Simulation summary

r2SCAN+rVV10 run on MeOH adsorbed on bare amorphous HfO2, coverage 0.84 per nm², intact (remark: one small patch, and a learned potential made the glass; at best metastable, as a reacted form is lower in r2SCAN+rVV10) finished: shortest bond from adsorbate O to surface Hf = 2.20 Å, shortest hydrogen bond (O-H···O, from the adsorbate's H to the acceptor) = 1.71 Å, largest change in O-H bond length on adsorption = 0.050 Å, largest change in C-O bond length on adsorption = 0.019 Å, largest change in C-H bond length on adsorption = -0.010 Å